DFT results

According to r²SCAN, an O atom (bonded to 2 In and 2 Zn; 3.39 Å from the defect) at an O vacancy holding one H (charge -1; as H on metal; the missing O was bonded to 1 In and 2 Zn; nearest metals Zn at 1.7 Å, In at 1.9 Å, Zn at 2.0 Å, Zn at 3.1 Å and Zn at 3.4 Å) in indium zinc oxide (amorphous, 1 In per 1 Zn) (remark: such values missed their lab check; a learned potential made the glass; it may ionize in a larger cell; metals trap two of the electrons, and in HSE06 such forms are almost never as stable as charge +1) has a ¹⁷O quadrupole coupling C_Q (eQV_zz/h) of -1.34 MHz and an electric-field-gradient (EFG) asymmetry η of 0.72.

At the r2SCAN molecular dynamics level, one impact of a neutral 25 eV F atom on (2×1)-reconstructed silicon (100) surface with one fluorine atom bonded to each dimer atom (incident along the normal, on a line that passes 1.31 Å from Si 2.5 Å below the top and 0.63 Å from Si 3.9 Å below the top, slab at 0 K, depths below the host's highest atom, negative above it) (remark: one trajectory, not a mean) shows a distance from the impinging particle to its closest neighbor after 23.9 fs of simulation time of 2.48 Å, a distance from the impinging particle to its closest neighbor after 27.7 fs of simulation time of 1.98 Å, a distance from the impinging particle to its closest neighbor after 41.4 fs of simulation time of 1.12 Å, a distance from the impinging particle to its closest neighbor after 58.6 fs of simulation time of 2.00 Å, a distance from the impinging particle to its closest neighbor after 213.6 fs of simulation time of 2.01 Å and a distance from the impinging particle to its closest neighbor after 344.8 fs of simulation time of 1.50 Å.

According to rev-vdW-DF2//r2SCAN+rVV10, the reaction O-Sb(OEt)2* + H2S → O-Sb(OEt)(SH)* + EtOH (co-reactant's ligand exchange; following O-H* + Sb(OEt)3 → O-Sb(OEt)2* + EtOH; the grafted Sb is bonded to one O of the surface) on α-cristobalite SiO2(101) with 4.9 single silanols per nm² (1.63 nm² cell) (remark: r2SCAN+rVV10 missed its lab check on barriers) has an activation barrier from the adsorbed state of 0.41 eV, a transition state energy with respect to the isolated reactants of 0.02 eV, a reverse activation energy from the adsorbed products of 0.08 eV and a maximum uphill energy along the full pathway through desorption, from any state to any later one of 0.41 eV.

According to r²SCAN, an In atom (bonded to 6 O at 2.05 to 2.43 Å) in a-In–Ga–Zn–O with cation ratio In:Ga:Zn = 2:1:2 (defect-free, quenched sample 6) (remark: such values missed their lab check, which had only other elements; a learned potential made the glass) has a C_Q(¹¹⁵In) of -310 MHz and an electric-field-gradient (EFG) asymmetry η of 0.46.

According to r2SCAN+rVV10, an isolated Cu adatom at the A step of stepped Hf(0001) (square microfacet) (remark: this method missed its lab check on metal adatoms; the program warned about an electronic state; the slab's magnetism may be an artefact) has a ΔE$_{ads}$ at the bottom of the step, from the free atom (negative for exothermic adsorption) of -4.549 eV.

According to HSE06 on r2SCAN geometries, AlP:Ge (F-43m, N_Ge = 7.6×10²⁰ cm⁻³, 3.12% of P sites) (periodic array of neutral dopants, at the undoped r2SCAN lattice, site symmetry -43m, no spin-orbit coupling) (remark: not checked against measurements; another form is close in energy, and other methods may prefer it; its carriers are neither clearly free nor bound; the valence band edge is ill-defined) has a calculated mean energy of the second-lowest minority-spin impurity band in the gap above the valence band edge of 0.45 eV, a calculated bottom of the second-lowest minority-spin impurity band in the gap above the valence band edge of 0.28 eV, a calculated top of the second-lowest minority-spin impurity band in the band gap, measured from the valence-band maximum of 0.53 eV, an electron occupancy of the next-to-lowest minority-spin impurity band in the gap of 50 %, a Ge character of the second-lowest minority-spin in-gap impurity band of 30 % and a contribution from atoms neighbouring the Ge impurity to the second-lowest-lying minority-spin defect band in the gap of 16 %.

According to HSE06 ΔSCF on r2SCAN+rVV10 geometries, an F atom (bonded to Ge of the surface; F-surface Ge 1.80 Å) of reacted ClF3 (split into ClF (with no bond to the surface) and 2 × F (on Ge)) on Ge(100)-(2×1) with one OH and one H coadsorbed on each dimer in a non-alternating arrangement along the row (coverage 0.78 per nm²) (remark: other products may be lower) has a F 1s binding energy (referenced to the vacuum level of the adsorbate-free surface, calibrated to one measured line) of 689.28 eV.

According to r2SCAN+rVV10//rev-vdW-DF2, the CHF$_{2}$/Rh(100) adsorption system (remark: the same calculation in rev-vdW-DF2 missed its lab check) has a formation energy E$_{f}$ with respect to gaseous HF, CH$_{4}$ and H$_{2}$ of 1.65 eV.

At the r²SCAN level, La at the Cu(111)/bcc Ta(110) coincidence interface (one solute atom per 0.78 nm², matched at 14:10 surface cells, rotated by 10.2°, Ta strained by 3.1% and -2.7%) (remark: not checked against measurements; an idealized interface, with no sites tried inside the Ta) shows a ΔE$_{seg}$ for the most stable segregation site, bulk Cu substitutional reference (negative = attractive) of -0.72 eV.

According to r²SCAN, V on Si's site in NiSi2 (Fm-3m) (remark: not checked against measurements) has a solution energy of V relative to bulk V and bulk Si of -0.04 eV.

According to r2SCAN molecular dynamics, the recoil ejection of Al from the surface of fluorinated α-Al2O3(0001), with 5.1 terminal F and 5.1 bridging F per nm² (kick along the outward normal to the Al atom, which has 5 Al-O and 1 Al-F bonds to the surface and lies 3.24 Å below the highest atom, 1.37 nm² cell at 0 K, one trajectory after a recoil of 24.94 eV) has a net potential-energy increase ΔE$_{p}$ after 4.1 fs of 2.35 eV, a net potential-energy increase ΔE$_{p}$ after 8.49 fs of 4.60 eV, a net potential-energy increase ΔE$_{p}$ after 12.35 fs of 5.35 eV, a net potential-energy increase ΔE$_{p}$ after 17.22 fs of 6.75 eV, a net potential-energy increase ΔE$_{p}$ after 21.62 fs of 8.50 eV and a net potential-energy increase ΔE$_{p}$ after 27.46 fs of 10.68 eV.

According to TASK, a Ga dangling bond (backed by three N) with Mg in place of the Ga near the interface of Si3N4 on the polar faces of Al0.25Ga0.75N (0.6 Å into the Al0.25Ga0.75N from interface 1, the metal face, (0001), of Al0.25Ga0.75N against Si3N4) (remark: one site in one model; a metastable level in HSE06; the defect moves or rebonds away from this site; the same calculation in HSE06 missed its lab check) has a -1/-2 CTL relative to the Al$_{0.25}$Ga$_{0.75}$N VBM of 2.78 eV.